crystal	system	method	remark	result
Rh at the Σ19 symmetric tilt grain boundary of bcc Mo with boundary plane (116) and tilt axis [11̄0]	one solute atom per 0.61 nm²	RPBE	only its sign in r2SCAN was checked against measurements	change in Griffith work of interfacial separation per solute atom (Rice-Wang, negative if embrittling), solute kept at the site where cleavage finds it 0.01 eV
fluorinated (1̄11)-oriented slab of monoclinic ZrO₂ with 18.0 × 10¹⁴ fluorine atoms per cm²	reaction Zr(PEt3)* + 4 F* → Zr vacancy + ZrF4(PEt3)(g) at a top Zr atom (originally bonded to 6 F; already out on the surface, 6.4 Å from its lattice site), in a rebuilt form of the surface, 1.33 nm² cell	RPBE//r2SCAN+rVV10	not checked against measurements; a state may be metastable; the surface has many rebuilt forms, and lower ones may exist; the surface is metastable, as it has a lower form	E_des(etch product) 0.64 eV
gas-phase ligand-exchange reaction BBr₃ + SiCl(CH₃)₃ → BBr₂Cl + SiBr(CH₃)₃	-	PW6B95-D3(BJ)//ωB97X-D3(BJ)	not checked against measurements	enthalpy of reaction at 298 K -7.4 kJ/mol
amorphous InGaZnO₄ (a-InGaZnO₄)	O atom (bonded to 3 Ga; 2.76 Å from the defect) at an O vacancy with one H 2.3 Å away (charge -1; as H on metal; the missing O was bonded to 1 In and 2 Ga; the metals nearest to the vacant site are Ga at 1.5 Å, Zn at 1.6 Å, Zn at 2.3 Å, Ga at 2.5 Å and Ga at 3.0 Å)	DFT (r2SCAN)	not checked against measurements; a learned potential made the glass; metals trap two of the electrons, and in HSE06 such forms are almost never as stable as charge +1; without the cell's charged background, about 0.2 eV higher per unit of positive charge; with the core hole its sign may differ	O 1s binding energy shift in the initial-state approximation, relative to the O mean in the pristine film 0.25 eV; O 1s binding energy shift in the initial-state approximation, relative to the same atom without the defect 0.17 eV